Pd_{Bi} in La₂BiO₂ (I4/mmm) (1 out of 5) was studied in r²SCAN, where its near-Fermi-level density of states (DOS, window half-width ≈ 0.4 eV) equals 0.188 states/eV per atom. Within r²SCAN, La₄BiSb₂Te (P1̄) is found to have a near-Fermi-level density of states (DOS, window half-width ≈ 0.4 eV) of 0.334 states/eV per atom. Within optB86b-vdW+U, Cl_{O} in rhombohedral LaCuO₃ (1 out of 24) is found to have a near-Fermi-level density of states (DOS, window half-width ≈ 0.4 eV) of 0.287 states/eV per atom. Within HISS, neutral Ti_{Hf} in Hf₂Ti₄In₂C (I4/mmm) (36-atom host supercell) is found to have a near-Fermi-level density of states (DOS, window half-width ≈ 0.4 eV) of 0.591 states/eV per atom. Neutral Heᵢ in Sc₄ZrO (P1̄) (36-atom host supercell) was studied in r2SCAN+SOC, where its near-Fermi-level density of states (DOS, window half-width ≈ 0.4 eV) equals 1.018 states/eV per atom. Within GGA-PBEsol, neutral V_{O} (next to 1 Bi, 1 In and 1 Ir) in IrIn₂BiO₈ (Cmmm) (24-atom host supercell) (remark: not the ground state; doubtful: the moment doesn't fit the electron count, so bands are partly filled on this k-mesh) is found to have a near-Fermi-level density of states (DOS, window half-width ≈ 0.4 eV) of 0.318 states/eV per atom, a spin polarization around the Fermi energy of 5.72 %, a total spin magnetic moment of the cell of 3.401 μB and a maximum local spin moment of 0.714 μB. W (Pm-3n) was studied in GGA-PBEsol, where its near-Fermi-level density of states (DOS, window half-width ≈ 0.4 eV) equals 0.403 states/eV per atom. ZnPbTi4N2 (P-6m2) was studied in HISS, where its near-Fermi-level density of states (DOS, window half-width ≈ 0.4 eV) equals 0.435 states/eV per atom. Neutral Hf_{Ti} (site 2 of 3) in Hf₂Ti₃VN₆ (Pm) (24-atom host supercell) was studied in r2SCAN+rVV10, where its near-Fermi-level density of states (DOS, window half-width ≈ 0.4 eV) equals 0.368 states/eV per atom, its spin polarization around the Fermi energy equals 7.19 %, its total spin magnetic moment of the cell equals 4.299 μB and its maximum local spin moment equals 1.843 μB. Within HSE, N substituting for S in Hf4SeS (P-6m2) (1 in 4) is found to have a near-Fermi-level density of states (DOS, window half-width ≈ 0.4 eV) of 0.272 states/eV per atom. Within LDA (VWN), ZrVN₂ (P3m1) is found to have a near-Fermi-level density of states (DOS, window half-width ≈ 0.4 eV) of 0.616 states/eV per atom. Within r2SCAN+SOC, HfCu₂Si₂ (I4/mmm) is found to have a near-Fermi-level density of states (DOS, window half-width ≈ 0.4 eV) of 0.254 states/eV per atom. A neutral Te vacancy (2-fold site) in As2Te5 (C2/m) (35-atom cell) was studied in MS-B86bl, where its near-Fermi-level density of states (DOS, window half-width ≈ 0.4 eV) equals 0.255 states/eV per atom. Within r²SCAN, TiCu6Al6 (C2/m) is found to have a near-Fermi-level density of states (DOS, window half-width ≈ 0.4 eV) of 0.308 states/eV per atom. Ti5NbAl6 (Immm) was studied in vdW-DF3-opt2, where its near-Fermi-level density of states (DOS, window half-width ≈ 0.4 eV) equals 0.801 states/eV per atom. Pt2Pd (I4/mmm) was studied in r2SCAN-L, where its near-Fermi-level density of states (DOS, window half-width ≈ 0.4 eV) equals 1.570 states/eV per atom. Sn substituting for Ga in LaRh2GaGe (I4mm) (1 in 5) was studied in r²SCAN, where its near-Fermi-level density of states (DOS, window half-width ≈ 0.4 eV) equals 0.475 states/eV per atom. Neutral V_{Ti} in TiW₂ (I4/mmm) (27-atom host supercell) was studied in GGA-PBEsol, where its near-Fermi-level density of states (DOS, window half-width ≈ 0.4 eV) equals 0.982 states/eV per atom. Within MVS, Nb₂GaN (P6₃/mmc) is found to have a near-Fermi-level density of states (DOS, window half-width ≈ 0.4 eV) of 0.445 states/eV per atom. Within GGA-PBEsol, neutral Se_{Co} in Co₄PdSe₈ (I4̄m2) (26-atom host supercell) is found to have a near-Fermi-level density of states (DOS, window half-width ≈ 0.4 eV) of 0.552 states/eV per atom. Pt_{Cu} (site 1 of 3) in PdCu₅ (Cmmm) (1 out of 30) was studied in GGA-PBEsol, where its near-Fermi-level density of states (DOS, window half-width ≈ 0.4 eV) equals 0.338 states/eV per atom. Sb substituting for Ir in IrAl3 (P63/mmc) (5.56% Sb) was studied in EV93, where its near-Fermi-level density of states (DOS, window half-width ≈ 0.4 eV) equals 0.246 states/eV per atom. Hf₇Ta (Im3̄m) was studied in LDA (VWN), where its near-Fermi-level density of states (DOS, window half-width ≈ 0.4 eV) equals 1.802 states/eV per atom. Neutral V_{Pt} in MnPtCu₂ (P4/mmm) (32-atom host supercell) was studied in LDA, where its near-Fermi-level density of states (DOS, window half-width ≈ 0.4 eV) equals 0.525 states/eV per atom, its spin polarization around the Fermi energy equals -41.23 %, its total spin magnetic moment of the cell equals 34.72 μB and its maximum local spin moment equals 3.718 μB. Hf₆VC₇ (C2/m) was studied in optB88-vdW, where its near-Fermi-level density of states (DOS, window half-width ≈ 0.4 eV) equals 0.230 states/eV per atom. NbRh₃ (Pm3̄m) was studied in SCAN, where its near-Fermi-level density of states (DOS, window half-width ≈ 0.4 eV) equals 0.549 states/eV per atom. Within r²SCAN, O substituting for F (2-fold site) in PdAgF4 (C2/c) (1 in 16) is found to have a near-Fermi-level density of states (DOS, window half-width ≈ 0.4 eV) of 0.398 states/eV per atom. Within LDA, Ca substituting for V in A15 V3Pd (Pm-3n) (16.7% Ca) is found to have a near-Fermi-level density of states (DOS, window half-width ≈ 0.4 eV) of 1.275 states/eV per atom, a spin polarization around the Fermi energy of 2.63 %, a total spin magnetic moment of the cell of 0.823 μB and a maximum local spin moment of 0.816 μB. Ir_{Co} (next to 9 Co and 3 Ni) in Co₃Ni₂Cu₂ (R3m) (doped with 8.33% iridium) was studied in r²SCAN, where its near-Fermi-level density of states (DOS, window half-width ≈ 0.4 eV) equals 0.818 states/eV per atom, its spin polarization around the Fermi energy equals -61.06 %, its total spin magnetic moment of the cell equals 26.48 μB and its maximum local spin moment equals 1.953 μB. Within GGA-PBEsol, neutral Zn_{Ni} (site 5 of 5) in TaNi₁₄Zn (P4/mmm) (32-atom host supercell) is found to have a near-Fermi-level density of states (DOS, window half-width ≈ 0.4 eV) of 1.309 states/eV per atom, a spin polarization around the Fermi energy of -34.18 %, a total spin magnetic moment of the cell of 8.232 μB and a maximum local spin moment of 0.691 μB. Within r2SCAN+SOC, Sr_{Ba} in Ba₂CuN₂ (I4/mmm) (1 out of 10) is found to have a near-Fermi-level density of states (DOS, window half-width ≈ 0.4 eV) of 0.591 states/eV per atom. Within r2SCAN+rVV10, Ni substituting for Ag (8-fold site) in Mg5Ag4Cu (P4/mmm) (1 in 16) is found to have a near-Fermi-level density of states (DOS, window half-width ≈ 0.4 eV) of 0.279 states/eV per atom.